Simulation summary

atomic F adsorbed on α-cristobalite SiO2(101) with 2.4 OSiMe3 and 2.4 OH per nm², coverage of 0.61 × 10¹⁴ cm⁻² by r2SCAN+rVV10 (remark: not checked against measurements; distant slab atoms move, so it may depend on the cell's size; one of several forms of this termination; at best metastable, as a reacted form is lower in r2SCAN+rVV10) -> adsorption energy, defined as E(adsorbate/surface) − E(surface) − E(free adsorbate) -1.33 eV, adsorption energy referenced to half a gas-phase F₂ molecule -0.47 eV
amorphous In-Ga-Zn-O (In:Ga:Zn = 1:1:4), Ga atom (neighbours O at 1.82, 1.84 and 1.92 Å; nearest metal Zn at 2.62 Å; 2.21 Å from the defect) with the most spin in its sphere at an O vacancy holding one H (charge 0; as H on metal; the missing O was bonded to 2 Ga and 2 Zn; nearest metals Zn at 1.4 Å, Ga at 1.9 Å, Ga at 2.3 Å, Zn at 2.6 Å and Zn at 3.0 Å) by HSE06 on r2SCAN geometries (remark: a learned potential made the glass; this form is never the stable one in HSE06) -> s contribution to the local spin moment in the PAW sphere 0.068 electrons, p spin population ρp inside the atom's PAW sphere 0.091 electrons, atomic d spin population ρd within the PAW radius 0.016 electrons
beta1-AlCu₃ [Fm3̄m, #225] by DFT-HSE06 (remark: not checked against measurements; the lattice has imaginary phonons at 295 K in one or more functionals) -> Sharvin conductance per unit area through the (001) plane 1.04 ×10¹⁵ S/m², Sharvin conductance per unit area through the (110) plane 1.03 ×10¹⁵ S/m², Sharvin conductance per unit area through the (111) plane 1.09 ×10¹⁵ S/m², orientation-averaged ballistic conductance per unit area 1.05 ×10¹⁵ S/m²
Zr(NEtMe)4 adsorbed on bare bixbyite Y2O3(111), intact molecule, surface coverage 0.52 nm^-2 by ωB97M-V//r2SCAN+rVV10 (remark: not checked against measurements) -> adsorption energy, defined as E(adsorbate/surface) − E(surface) − E(free adsorbate) -3.58 eV
isolated Nb⁰–La⁰ atom pair, lowest-energy electronic state found by scalar-relativistic r2SCAN -> energy gap between the two lowest electronic configurations found at 0.35 Å 0.27 eV, energy gap between the two lowest electronic configurations found at 0.45 Å 0.01 eV, energy gap between the two lowest electronic configurations found at 0.6 Å 0.02 eV, energy gap between the two lowest electronic configurations found at 0.7 Å 0.83 eV, energy gap between the two lowest electronic configurations found at 1.2 Å 0.14 eV, energy gap between the two lowest electronic configurations found at 1.3 Å 0.01 eV
copper (111) substrate carrying an adsorbed layer of atomic iodine, 0.9 nm² of surface per periodic cell by rev-vdW-DF2 -> adlayer formation energy per adsorbate at 1.1/nm², with gas-phase I2 as the reference state -1.73 eV, adlayer formation energy per adsorbate at 2.2/nm², with gas-phase I2 as the reference state -1.75 eV, adlayer formation energy per adsorbate at 3.3/nm², with gas-phase I2 as the reference state -1.75 eV, adlayer formation energy per adsorbate at 4.4/nm², with gas-phase I2 as the reference state -1.76 eV, adlayer formation energy per adsorbate at 5.5/nm², with gas-phase I2 as the reference state -1.65 eV, adlayer formation energy per adsorbate at 6.7/nm², with gas-phase I2 as the reference state -1.49 eV
single layer of SnS-type SnS, +4% uniaxial zigzag strain, no in-plane Poisson relaxation, optimization started from the polar phase by DFT (LDA) (remark: not checked against measurements; the polar form is unstable; another form is lower than the polar one) -> VB edge position relative to E_vac on the upper side -4.680 eV, CBM energy referenced to the top-surface vacuum level -3.685 eV
Ta [Im3̄m, #229], [11̄0]-oriented step edge on the (110) face, Ta atom coordinated by 9 atoms within 3.41 Å, non-reconstructed (9 9 2̄) vicinal with single-height steps separating terraces of width 14.8 Å by DFT-PBEsol -> outward displacement from the bulk position normal to the vicinal surface -0.14 Å, average bond length change relative to bulk -2.0 %, centroid of the occupied d-projected DOS with respect to EF -1.55 eV
β-N₄Si₃ [P6₃/m, #176], Sn at the Si position, spin state with total moment 0 μB for defect charge 0 and 1 μB for defect charge -1 by HISS (remark: one charge is never the lowest (negative U); such values missed their lab check) -> ΔE_rel at q = 0, initial geometry q = -1 1.79 eV, SHR in charge state 0, from the geometry of charge state -1 62, effective phonon energy ħΩ in charge state 0, along the 0/-1 configuration coordinate 26 meV, ΔE_rel at q = -1, initial geometry q = 0 1.12 eV, SHR in charge state -1, from the geometry of charge state 0 35, effective phonon energy ħΩ in charge state -1, along the 0/-1 configuration coordinate 27 meV
wurtzite Al0.75Sc0.25N with Ca on 2.08% of the cation sites and Hf on 2.08% of the cation sites, stress-free, one quasi-random Al34Sc12HfCaN48 cell, uniform polarization reversal through the layered hexagonal structure by DFT-r2SCAN (remark: the same calculation in r2SCAN+rVV10 missed its lab check; real films switch at far lower fields) -> intrinsic switching field from the maximum slope of the energy path, forward 18.1 MV/cm, backward intrinsic coercive field (maximum-slope estimate from the switching path) 17.0 MV/cm
O₂Zr [P4₂/nmc, #137], W at the Zr position by DD-RSH-CAM (remark: spin-orbit coupling matters here, and is left out; less sure for a partly filled d or f shell) -> trap level Et − Ev (+1/+2) 3.96 eV, trap depth Ec − Et (+1/+2) 2.70 eV, trap level Et − Ev (0/+1) 4.43 eV, trap depth Ec − Et (0/+1) 2.23 eV, trap level Et − Ev (−4/0) 5.71 eV, trap depth Ec − Et (−4/0) 0.95 eV
HfO₄Zr [P2₁, #4], As at the O position, ordered alloy, lattice site 2a, coordination shell Zr ×2, Hf ×1, O ×1 at avg. 2.21 Å by DD-RSH-CAM (remark: this method missed its lab check) -> trap level Et − Ev (+3/+5) 3.04 eV, trap depth Ec − Et (+3/+5) 3.70 eV, trap level Et − Ev (+1/+3) 3.35 eV, trap depth Ec − Et (+1/+3) 3.39 eV, trap level Et − Ev (−1/+1) 3.95 eV, trap depth Ec − Et (−1/+1) 2.79 eV